1. rhombohedral ordered LaP₀.₅Sb₀.₅ (R3̄m, rhombohedral): DFT-r2SCAN atomic volume 31.4 A^3/atom
2. Ga2BN2P (Imm2): DFT-r2SCAN atomic volume 11.6 A^3/atom